- Ca2ZnGa6 (C2/m): MACE-MPA-0 (machine-learned potential) (remark: without LO-TO splitting) highest zone-center phonon frequency 196 cm-1
- iron rhodium germanide FeRh2Ge (I4/mmm): MACE-MPA-0 (machine-learned potential) (remark: without LO-TO splitting) highest zone-center phonon frequency 198 cm-1